Computed values

## Pd$_5$VSi in P4/mmm, tetragonal
DFT-PBEsol results
elastic stiffness constant C$_{13}$: 147.3 GPa
elastic stiffness constant C$_{33}$: 294.1 GPa
elastic stiffness constant C$_{44}$: 86.24 GPa
largest atomic spin magnetic moment: 1.378 Bohr magnetons
Poisson's ratio (Voigt–Reuss–Hill average): 0.318
polycrystalline longitudinal sound velocity: 5.561 km s⁻¹

## Au$_2$BaO$_2$ in I4$_1$/amd, tetragonal
WC results
elastic stiffness constant C$_{13}$: 71.48 GPa
elastic stiffness constant C$_{33}$: 187.6 GPa
elastic stiffness constant C$_{44}$: 9.85 GPa
Poisson's ratio (Voigt–Reuss–Hill average): 0.390
polycrystalline longitudinal sound velocity: 3.145 km s⁻¹
transverse acoustic velocity v$_T$ in polycrystalline form: 1.334 km s⁻¹